An O atom (neighbours Zn at 1.94 Å (which has 4 O), In at 2.09 Å (5 O), Zn at 2.10 Å (4 O), In at 2.23 Å (5 O); 2.66 Å from the defect) at interstitial H (charge 0; as H on metal; nearest metals Zn at 1.8 Å, Ga at 3.1 Å, Zn at 3.2 Å, In at 3.2 Å and In at 3.3 Å) in low-density a-InGaZnO4 model with ρ = 5.24 g·cm⁻³ was studied in DFT (r2SCAN) (remark: a learned potential made the glass; this form is never the stable one in HSE06), where its oxygen-17 isotropic hyperfine coupling (HFC) equals -18.0 MHz, its smallest-magnitude ¹⁷O A-tensor principal component equals -8.6 MHz, its principal ¹⁷O hyperfine coupling constant of intermediate magnitude equals -8.8 MHz and its principal ¹⁷O HFCC (largest in magnitude) equals -36.5 MHz.